Calculations on the lanthanum zinc germanide LaZnGe (space group No. 194) (on the lattice of CaZnGe) with PET-OMAD-S (machine-learned potential) yield a C11 of 153.0 GPa, a C12 of 45.85 GPa, a C13 of 89.43 GPa, a C33 of 54.40 GPa and a C44 of 64.51 GPa. Calculations on WRu (space group Pm-3m) (on the lattice of TiRu) with PET-OMat-S (machine-learned potential) yield a C11 of 56.84 GPa, a C12 of 462.3 GPa and a C44 of 78.81 GPa. Calculations on CsAuBr2 (space group P4/nmm) with PET-OMAD-S (machine-learned potential) yield a C11 of 23.24 GPa, a C12 of 24.56 GPa, a C13 of 10.17 GPa, a C33 of 33.01 GPa and a C44 of 3.31 GPa. With PET-OMat-S (machine-learned potential), we obtain for WIrCu intermetallic (space group No. 107) a C11 of 169.3 GPa, a C12 of 335.0 GPa, a C13 of 212.6 GPa, a C33 of 402.1 GPa and a C44 of 128.2 GPa. With PET-OMat-S (machine-learned potential), we obtain for Na3BiAs6Se12 (space group P-3) a C11 of 26.10 GPa, a C12 of 2.94 GPa, a C13 of 5.58 GPa, a C33 of 14.71 GPa and a C44 of -0.22 GPa. Calculations on the lithium selenide LiSe₂ (space group No. 205) with PBEsol (remark: doubtful: the cell is unstable against strain in DFT) yield a C11 of -496.6 GPa, a C12 of 292.2 GPa and a C44 of -3.67 GPa. Calculations on the barium osmium bismuth oxide Ba₂OsBiO₆ (space group No. 148) with r2SCAN (remark: doubtful: the cell is unstable against strain in DFT) yield a C11 of 167.6 GPa, a C12 of 158.4 GPa, a C13 of 105.7 GPa, a C33 of 189.1 GPa and a C44 of 30.26 GPa. Calculations on Co₂NiGa intermetallic (space group No. 123) with r2SCAN (remark: doubtful: the cell is unstable against strain in DFT) yield a C11 of 196.7 GPa, a C12 of 260.7 GPa, a C13 of 126.9 GPa, a C33 of 255.4 GPa and a C44 of 95.74 GPa. Calculations on BaCaZrTiO6 (space group P4mm) with SevenNet-0 (machine-learned potential) yield a C11 of 203.0 GPa, a C12 of 93.08 GPa, a C13 of 82.58 GPa, a C33 of 67.06 GPa and a C44 of -33.55 GPa. Calculations on Rh₃Ga intermetallic (space group No. 225) with PBEsol (remark: doubtful: the cell is unstable against strain in DFT) yield a C11 of 93.25 GPa, a C12 of 292.5 GPa and a C44 of -8.67 GPa. Calculations on InBr₂I (space group No. 194) (on the lattice of TlBr2I) with SevenNet-l3i5 (machine-learned potential) yield a C11 of 7.91 GPa, a C12 of 5.29 GPa, a C13 of 8.31 GPa, a C33 of 17.36 GPa and a C44 of 0.29 GPa. Calculations on the yttrium copper sulfide Y₂Cu₂S₅ (space group No. 84) with PET-OMat-S (machine-learned potential) yield a C11 of 94.45 GPa, a C12 of 62.51 GPa, a C13 of 38.70 GPa, a C33 of 158.6 GPa and a C44 of -15.05 GPa. With MACE-MPA-0 (machine-learned potential), we obtain for RhNi₃Cu₃Al intermetallic (space group No. 160) a C11 of 279.3 GPa, a C12 of 127.2 GPa, a C13 of 80.67 GPa, a C33 of 285.5 GPa and a C44 of 31.46 GPa. Calculations on RuTi₃Al₄ intermetallic (space group No. 123) (on the lattice of RuCu3Al4) with MACE-MPA-0 (machine-learned potential) yield a C11 of 409.0 GPa, a C12 of 85.38 GPa, a C13 of 249.2 GPa, a C33 of 187.3 GPa and a C44 of 142.0 GPa. Calculations on Ti6Al2O (space group P-3m1) with PBEsol (remark: doubtful: the cell is unstable against strain in DFT) yield a C11 of 153.4 GPa, a C12 of 182.3 GPa, a C13 of 73.17 GPa, a C33 of 277.1 GPa and a C44 of 52.55 GPa. Calculations on the zinc lanthanum lead oxide ZnLa₂PbO₆ (space group No. 148) with MACE-MPA-0 (machine-learned potential) yield a C11 of 176.8 GPa, a C12 of 159.9 GPa, a C13 of 67.27 GPa, a C33 of 151.5 GPa and a C44 of 2.38 GPa.